DFT results

* monoclinic HfO2 [P21/c], Ta–Ba defect pair (Ta_Hf–Ba_Hf), charge -2, spin 1/2, about C1 symmetry, nucleus: Ba with 7 O at 2.36 to 2.59 Å, part of the defect, 3.35 Å from the atom with the most spin: hybrid DFT (HSE06) (remark: the sign means little, as η is near 1) quadrupole coupling eQVzz/h of ¹³⁷Ba -86.5 MHz, field-gradient asymmetry η 0.91